First-principles data

Calculations on interstitial boron within the layer of free-standing single-layer 2H-MoS₂ with HSE06 (remark: the same atoms are lower as another defect; such sites, shapes and spins missed their lab check) yield a total magnetic moment (spin only) in charge state -1 of 0.0 μB, a nearest-neighbour B–Mo distance in charge state -1 of 2.09 Å and a Bader charge of the B atom in charge state -1 of 0.30 e.

Calculations on the etch step (*Si)2(*SiH)SnF + HF(g) → (*Si)2SnF2 + *SiH2 (HF breaking the Sn-Si dimer bond; Sn in place of the reacting Si atom) on H-Si(100) surface (2×1, 1 H on each dimer atom) (1.18 nm² cell) with transition-state theory on HSE06-D3(BJ)//r2SCAN+rVV10 (remark: r2SCAN+rVV10 missed its lab check on barriers) yield a log₁₀ of the barrier-crossing rate (s⁻¹ per free site) from the gas phase at 25 °C and 1 Torr of -11.0, a log₁₀ of the barrier-crossing rate (s⁻¹ per free site) from the gas phase at 250 °C and 1 Torr of -4.9, a log₁₀ of the barrier-crossing rate (s⁻¹ per free site) from the gas phase at 600 °C and 1 Torr of -1.6, a log base 10 of the per-second reaction rate constant of the adsorbed species at 25 °C of -9.7, a log base 10 of the per-second reaction rate constant of the adsorbed species at 250 °C of 0.0 and a log base 10 of the per-second reaction rate constant of the adsorbed species at 600 °C of 5.3.

With GGA-PBEsol, we obtain for zinc blende Ga0.75Sc0.25N with B on 12.5% of the cation sites (stress-free, one quasi-random Ga30Sc12B6N48 cell) (remark: not checked against measurements) a lattice constant a of 4.493 Å.

With PBEsol ΔSCF on r2SCAN+rVV10 geometries, we obtain for a C atom (bonded to N and 3 C; C-N 1.46 Å, C-C 1.54 to 1.55 Å) of intact adsorbed W(NtBu)2(NMe2)2 on clean α-Al₂O₃(0001) (coverage 0.73 per nm²) (remark: not checked against measurements) a core-level C 1s binding-energy shift (relative to C bonded to N and 3 C in gaseous W(NtBu)2(NMe2)2) of 1.22 eV.

Calculations on the anatase polymorph of TiO₂ ((001) film strained 50% of the way to the lattice of SrRuO3, space group I41/amd) with GGA-PBEsol (remark: not checked against measurements) yield a strain energy with respect to the stress-free structure of 18.0 meV per formula unit, a mean in-plane stress (positive for tension) of 5.0 GPa and an applied in-plane strain ε∥ (biaxial, tensile > 0) of 1.73 %.

Calculations on BNB* → BN* + B* on Mo(110) with optB88-vdW//rev-vdW-DF2 (remark: not checked against measurements) yield a ΔEr (each adsorbed species calculated separately) of 0.09 eV.

Calculations on a surface In atom (bonded to 4 O, and to Cl of the adsorbate; 1.2 Å below the adsorbate-free surface's top heavy atom) beside intact adsorbed ZrCl4 on bare amorphous InGaZnO4 (coverage 0.86 per nm²) with PBEsol ΔSCF on r2SCAN+rVV10 geometries (remark: its lab check passed, but had no case like this; one small patch, and a learned potential made the glass) yield an In 3d5/2 BE shift from the substrate signal of 0.29 eV.

Calculations on gaseous TeO2Br2 (name: dibromodioxotellurium) with binary-encounter-Bethe (BEB) theory on Hartree-Fock orbitals with an ωB97M-V threshold (remark: not checked against measurements) yield a peak total electron-impact ionisation cross-section of 12.7 Å² and an electron energy at the ionization cross section maximum of 77 eV.